We ran rev-vdW-DF2+U on GeTiO3 (Pm-3m) and found that its median photon energy of the optical transitions is 4.680 eV, its Poisson's ratio from the Hill-averaged bulk and shear moduli is 0.293, its polycrystalline P-wave velocity is 7.944 km/s, its v$_{t}$ (polycrystal) is 4.298 km/s and its Debye temperature Θ$_{D}$ from the average sound velocity is 626.0 K.
When GaAl2B2Sb5 (R3m) is calculated with MGGAC, the median photon energy of the optical transitions is 4.433 eV.
When ScAlO3 perovskite (Pnma) is calculated with DFT (r2SCAN), the median photon energy of the optical transitions is 8.999 eV.
We ran SCAN on orthorhombic PdK$_{2}$F$_{3}$Cl (Amm2, No. 38) and found that its median photon energy of the optical transitions is 9.834 eV.
When orthorhombic H$_{4}$PdO$_{2}$I$_{2}$ (Pmna, No. 53) (under 2.5 GPa pressure) is calculated with rev-vdW-DF2, the median photon energy of the optical transitions is 1.208 eV.
We ran r2SCAN0 on rhombohedral Zn$_{3}$BeTeS$_{3}$ (R3m, No. 160) (Cm-type order, 50% pairs of dissimilar atoms) and found that its median photon energy of the optical transitions is 7.888 eV.
When chalcopyrite CdSiAs$_{2}$ (I$\bar{4}$2d, No. 122) is calculated with DFT (r2SCAN), the median photon energy of the optical transitions is 3.805 eV.
We ran HSE06+BSE on monoclinic BiCs$_{4}$SbO$_{5}$ (Cm, No. 8) and found that its median photon energy of the optical transitions is 6.971 eV.